Calculated properties

bare bixbyite In2O3(111), ligand transfer O* + SOCl2 → O-SOCl* + Cl*, which hands Cl to a top In atom (originally bonded to 5 O), 1.78 nm² cell by r²SCAN+rVV10 → chlorine-indium distance in the transition-state geometry, for the bond that forms 2.58 Å, sulfur-oxygen distance in the transition-state geometry, for the bond that forms 2.08 Å, sulfur-chlorine distance in the transition-state geometry, for the bond that breaks 2.69 Å, lower bound on the imaginary frequency of the transition state 133 cm^-1